With r2SCAN, we obtain for Sr$_3$Ba$_4$ (I4/mmm) a magnetic moment of 0.04 μ_B/atom.
Calculations on AlInAg$_2$Se$_4$ (I$\bar{4}$) with r2SCAN+rVV10 yield an elastic stiffness constant C$_{16}$ of 0.7 GPa.